tetragonal Pb3SnLa4O4 in I4mm | GGA-PBEsol (remark: without LO-TO splitting) | top zone-centre optical mode: 497 cm⁻¹
Cu2CdGeSSe3 in Cm, at 1 GPa | PET-MAD-S 1.6 (machine-learned potential) | cell volume per atom: 21.9 Å^3/atom
tetragonal Pt2Ta5 in I4/mmm | GGA-PBEsol (remark: without LO-TO splitting) | top zone-centre optical mode: 175 cm⁻¹
monoclinic ordered BeZnTe0.5Se1.5 in Pm, biaxial ε_∥ = -2%, (100) plane | r²SCAN | strain energy per atom: 8.137 meV/atom | mean in-plane normal stress in the tension-positive convention: -3.170 GPa
monoclinic MoBa3O6 in C2/m, biaxial ε_∥ = +1%, (010) plane | r2SCAN+D3(BJ) | calculated band gap: 2.35 eV
Ca6Si2SO in C2/m | MACE-MPA-0 (machine-learned potential) | bulk modulus B_0: 46 GPa
hexagonal Ga3Ag2Ca in P6/mmm | r2SCAN+SOC | E_form: -0.27 eV per atom
cubic InIrHfMg in F-43m | TM | m_e*: 1.06 m_e
YScInGaN4 in Pm | r2SCAN+D3(BJ) | cell volume per atom: 14.7 Å^3/atom
tetragonal ordered Mg0.5Cd0.5Te in P-4m2, +2.4% (001) biaxial strain, out-of-plane dimension fixed | PBEsol+D3 | strain energy per atom: 10.33 meV/atom | mean in-plane normal stress in the tension-positive convention: 1.982 GPa
monoclinic SnZn2SeS3 in Cm | PBEsol+D3 | calculated band gap: 1.12 eV
monoclinic Ni5CoFe2 in P2/m | mBEEF | magnetization M: 1.40 μB/atom
hexagonal AlTi2N in P63/mmc, +2% uniaxial deformation along [1-100], cell otherwise fixed | r²SCAN | lowest zone-center optical phonon frequency (negative if imaginary): 106.3 cm⁻¹
orthorhombic PtSiS in Pca21, at a pressure of 10 GPa | GGA-PBEsol | cell volume per atom: 15.2 Å^3/atom
orthorhombic ordered Mg0.75Zn0.25O in Pmm2, at a pressure of 8 GPa | r²SCAN | cell volume per atom: 10.5 Å^3/atom
monoclinic ZnNi2La2 in C2/m | HSEsol | calculated band gap: 0.00 eV
rhombohedral Ni3Fe5 in R32 | GGA-PBEsol | bulk modulus B_0: 199 GPa
HfRu3N4 in Pm-3m | r2SCAN+D3(BJ) | cell volume per atom: 10.3 Å^3/atom
ScIn2AlN4 in Cmmm | GGA-PBEsol | calculated minimum vertical band gap: 1.057 eV
cubic RhVSb in F-43m, at a pressure of 2.5 GPa | GGA-PBEsol (remark: without LO-TO splitting) | top zone-centre optical mode: 234 cm⁻¹
tetragonal GaHg2AgTe4 in I-42m | optB88-vdW (remark: doubtful: it includes the strain energy of another functional's geometry) | E_form: -0.15 eV per atom
hexagonal SnInAu in P63mc | r²SCAN | basal-plane resistivity due to electron-phonon scattering at 300 K: 23.14 uOhm cm | 300 K lattice-scattering resistivity along c: 31.50 uOhm cm | electron-phonon coupling strength λ: 1.097 | electron mean free path λ (300 K): 4.323 nm
orthorhombic Al2SrTe2Se2 in Pnc2 | GGA-PBEsol | v_L (polycrystal): 3.413 km/s | shear sound speed (polycrystalline): 1.974 km/s | Debye temperature from elastic constants: 212.4 K
orthorhombic ordered CaS0.25Se0.75 in Cmmm, -3.6% (001) biaxial strain, out-of-plane dimension fixed | HSE | calculated band gap: 2.78 eV
orthorhombic ordered Mg0.5Zn0.5O in Cmmm, at a pressure of 4.5 GPa | PET-MAD-S 1.6 (machine-learned potential) | mean κ_lat (T = 300 K): 24.59 W/(m K) | average lattice thermal conductivity of the isotopically pure crystal at 300 K: 26.20 W/(m K)
trigonal Si2CGe in P3m1, biaxial ε_∥ = +2.4%, (0001) plane | PET-OMat-S (machine-learned potential) | cell volume per atom: 15.8 Å^3/atom
rhombohedral CaMgO2 in R-3m, biaxial ε_∥ = -1.6%, (0001) plane | r2SCANh | calculated minimum vertical band gap: 6.268 eV
IrSb in P63/mmc, +3.6% uniaxial strain along [1-100] | r²SCAN | cell volume per atom: 19.7 Å^3/atom
Ba2ZrSnO6 in Fm-3m, at 2 GPa | GGA-PBEsol | lowest zone-center optical phonon frequency (negative if imaginary): 54.66 cm⁻¹ | mean κ_lat (T = 300 K): 7.012 W/(m K) | average lattice thermal conductivity of the isotopically pure crystal at 300 K: 7.087 W/(m K)
trigonal AlB2N3 in P3m1, at a pressure of 2.5 GPa | r²SCAN | lattice constant a: 2.744 Å | c lattice constant: 6.747 Å | volumetric mass density: 3.421 g/cm3 | avg. NN distance r_NN: 1.589 Å | smallest first-neighbour distance of boron: 1.519 Å | distance from B to its farthest first-shell neighbor: 1.671 Å
hexagonal ZrBaAs2 in P63/mmc | r²SCAN (remark: without LO-TO splitting) | top zone-centre optical mode: 228 cm⁻¹
trigonal TiHf2Se3Te3 in P3m1 | r2SCAN+D3(BJ) | lattice constant a: 3.788 Å | c lattice constant: 19.47 Å | volumetric mass density: 7.034 g/cm3 | avg. NN distance r_NN: 2.722 Å | smallest first-neighbour distance of selenium: 2.650 Å | distance from Se to its farthest first-shell neighbor: 2.677 Å